First-principles data

At the DFT-LDA level, Ag1 Ir4 Rh2 (Amm2) (remark: doubtful: it includes the strain energy of another functional's geometry) shows an energy of mixing ΔE_mix (reference states: Ir4Rh3 and Ir4Ag3, both in space group I4/mmm) of 114.6 meV/atom.